At the r²SCAN level, the Mo/F/Mo sandwich with bcc (110) leads and an F coverage of 3.6 atoms/nm² (lower layer first, close-packed rows parallel) (remark: an idealized interface) shows a net Bader charge per area of the F of -2.8 e/nm².

According to r²SCAN, the C11b-MoSi₂(110)/F (7.1 nm⁻²)/C11b-MoSi₂(110) stack (lower layer first, close-packed rows parallel) (remark: an idealized interface; a lower structure may exist) has a net Bader charge per area of the F of -5.7 e/nm².

According to r²SCAN, the (111)-oriented CoSi₂–F–CoSi₂ sandwich with Si-terminated CaF2-structure leads and 3.3 interlayer atoms per nm² (layers listed bottom to top, parallel close-packed rows, the two electrodes aligned) (remark: an idealized interface) has a net Bader charge per area of the F of -3.2 e/nm².

At the r²SCAN level, the NiAl(110)/F/NiAl(110) sandwich (CsCl-type NiAl, 6.9 F atoms per nm²) (lower layer first, close-packed rows parallel) (remark: an idealized interface; a lower structure may exist) shows a net Bader charge per area of the F of -6.9 e/nm².

According to r²SCAN, the PtSi(010)/F/PtSi(010) sandwich (MnP-type PtSi, 7.5 F atoms per nm²) (lower layer first, close-packed rows parallel) (remark: an idealized interface) has a net Bader charge per area of the F of -6.7 e/nm².